SrCaSi (strontium calcium silicide) in Pnma by r²SCAN => calculated E_gap 0.69 eV
Li6Ca3MgP2N8 (110) surface in Pm by r²SCAN (remark: may be polar) => E_surf 1.09 J/m2
B2 TiRu (110) surface by r²SCAN => electron work function 4.52 eV
MnAlSi (manganese aluminum silicide) in P4/nmm by a learned potential, on slabs that it relaxed and DFT didn't => weighted surface energy ⟨γ⟩ from the Wulff construction (slabs optimised with an ML potential, not with DFT) 2.25 J/m2, relative area of the predominant {hkl} family on the equilibrium crystal shape (ECS), from MLIP-optimized slabs without DFT reoptimization 23 %, equilibrium crystal shape (ECS) flatness (slabs relaxed by ML potential, not DFT) 1.11, elongation of the equilibrium crystal shape from slabs relaxed with a machine-learned potential rather than DFT 1, equilibrium morphology sphericity (slabs optimised by ML potential, not by DFT) 0.95
Lu2ReRu3 intermetallic in P6_3/mmc, (10-12) surface plane by r²SCAN => electron work function 3.60 eV
ZnAl2GeP4 in I-4 by r²SCAN => ρ 3.24 g/cm³, decomposition energy (negative if stable) 14 meV atom⁻¹, energy of cohesion 3.76 eV/atom
Zr2ZnN (zirconium zinc nitride) in P6_3/mmc by r²SCAN => enthalpy of formation -1.06 eV/atom
Ca5In2Pb13 intermetallic in P4/m, (121) surface plane by r²SCAN => E_surf 0.53 J/m2